First-principles data

Compound	Space group	System	Functional	Remark	Smallest-magnitude principal value of the ¹⁷O hyperfine tensor [MHz]	¹⁷O HFC principal value A<sub>ii</sub> (second largest in magnitude) [MHz]	Oxygen-17 hyperfine interaction tensor eigenvalue farthest from zero [MHz]	Core-polarisation term of the isotropic ¹⁷O HFCC [MHz]
cubic indium(III) oxide	-	N replacing O adjacent to N replacing O, charge +3, spin 1/2, about C1 symmetry, nucleus: O with 4 In at 2.12 to 2.23 Å, 2.82 Å from the atom with the most spin	HSE	-	3.28	3.89	-8.47	3.19
α-quartz silica	-	Al replacing Si adjacent to Cu in an interstitial position, charge -1, spin 1/2, about C2 symmetry, nucleus: O with 2 Si at 1.61 to 1.62 Å, 3.36 Å from the atom with the most spin, mean of 2 alike	HSE	this charge is never the stable one	-5.40	-5.48	-7.54	0.26
alpha-aluminum oxide	-	C replacing Al adjacent to an Al-site vacancy, charge +2, spin 2, about C1 symmetry, nucleus: O with 4 Al at 1.86 to 2.06 Å, 2.41 Å from the atom with the most spin	HSE	the ground state is unsure	0.40	0.60	-21.1	6.08
m-hafnia	-	W in an interstitial position, charge -1, spin 1/2, about C1 symmetry, nucleus: O with 1 W at 2.11 Å and 3 Hf at 2.11 to 2.17 Å, 2.11 Å from the atom with the most spin	HSE	-	1.63	5.51	-15.4	3.22
ordered Hf<sub>0.5</sub>Zr<sub>0.5</sub>O<sub>2</sub>	#7	Cu replacing Hf, polar orthorhombic phase, Hf and Zr in alternate (001) planes, charge 0, spin 3/2, about C1 symmetry, nucleus: O with 1 Cu at 2.05 Å, 2 Zr at 2.13 to 2.33 Å and 1 Hf at 2.24 Å, 2.05 Å from the atom with the most spin	HSE	a lower, rearranged state exists	-7.97	-8.20	-32.6	6.62
IGZO (InGaZnO<sub>4</sub>)	#10	vanadium replacing Ga, Ga and Zn ordered in rows, charge +1, spin 1/2, about Cs symmetry, nucleus: O with 1 V at 1.92 Å and 3 In at 2.21 to 2.29 Å, 1.92 Å from the atom with the most spin	HSE	-	-6.32	6.64	7.42	1.15
zinc oxide (ZnO)	-	Cu replacing Zn adjacent to a Zn-site vacancy, charge 0, spin 3/2, about C1 symmetry, nucleus: O with 3 Zn at 2.00 to 2.01 Å, 3.89 Å from the atom with the most spin	HSE	sensitive to the k-mesh	23.7	23.9	-103	36.5
monoclinic zirconium dioxide	-	Ti replacing Zr, charge -2, spin 1, about C1 symmetry, nucleus: O with 3 Zr at 2.11 to 2.19 Å and 1 Ti at 2.31 Å, 2.31 Å from the atom with the most spin	HSE	-	0.77	1.62	2.66	0.09